{"compound": "rhombohedral CdInAsS", "space_group": "No. 160", "method": "LDA", "atomic volume [A^3/atom]": 26.0}